crystal & space group & system & method & result \\
\hline
HfSnO$_{3}$ & R$\bar{3}$ & carriers: holes & PBEsol, with HSE06's band energies & hole mobility μ$_{h}$ along the most favorable axis, calculated with full matrix elements 95 cm2/V·s; in-plane hole mobility (ab plane of a tetragonal, trigonal or hexagonal crystal) 95 cm2/V·s; c-axis hole mobility (tetragonal, trigonal or hexagonal crystal) 82 cm2/V·s; weighted hole mobility μ(m*$_{DOS}$/m$_{e}$)^(3/2) 37 cm2/V·s; momentum relaxation time τ$_{m}$ for holes 29 fs; magnitude of the Seebeck coefficient at a hole concentration of 10¹⁸ cm⁻³ in that model 360 μV/K \\
Rb$_{4}$Au$_{3}$Cl & Im$\bar{3}$m & carriers: holes & PBEsol, with HSE06's band energies & hole mobility μ$_{h}$ along the most favorable axis, calculated with full matrix elements 100 cm2/V·s; weighted hole mobility μ(m*$_{DOS}$/m$_{e}$)^(3/2) 10 cm2/V·s; momentum relaxation time τ$_{m}$ for holes 14 fs; magnitude of the Seebeck coefficient at a hole concentration of 10¹⁸ cm⁻³ in that model 300 μV/K; relative contribution of acoustic modes to the resistivity of holes, to the nearest 5% 0.00 %; hole density-of-states effective mass (HSE06 bands) 0.21 m0 \\
ordered BeTe$_{0.75}$S$_{0.25}$ & I$\bar{4}$2m & carriers: holes & PBEsol, with HSE06's band energies & hole mobility μ$_{h}$ along the most favorable axis, calculated with full matrix elements 300 cm2/V·s; in-plane hole mobility (ab plane of a tetragonal, trigonal or hexagonal crystal) 300 cm2/V·s; c-axis hole mobility (tetragonal, trigonal or hexagonal crystal) 290 cm2/V·s; weighted hole mobility μ(m*$_{DOS}$/m$_{e}$)^(3/2) 140 cm2/V·s; momentum relaxation time τ$_{m}$ for holes 91 fs; magnitude of the Seebeck coefficient at a hole concentration of 10¹⁸ cm⁻³ in that model 400 μV/K \\
MgBe3Se4 & P-4m2 & carriers: holes & PBEsol, with HSE06's band energies & hole mobility μ$_{h}$ along the most favorable axis, calculated with full matrix elements 75 cm2/V·s; in-plane hole mobility (ab plane of a tetragonal, trigonal or hexagonal crystal) 75 cm2/V·s; c-axis hole mobility (tetragonal, trigonal or hexagonal crystal) 50 cm2/V·s; weighted hole mobility μ(m*$_{DOS}$/m$_{e}$)^(3/2) 46 cm2/V·s; momentum relaxation time τ$_{m}$ for holes 36 fs; magnitude of the Seebeck coefficient at a hole concentration of 10¹⁸ cm⁻³ in that model 430 μV/K \\